Calculated properties

crystal, space group, case, functional, remark, surface energy γ [J/m²]
Pd4Ag, Immm, "(010) surface, 7.8 Å film", DFT-HSE06, doubtful: it includes the strain energy of another functional's geometry, 1.4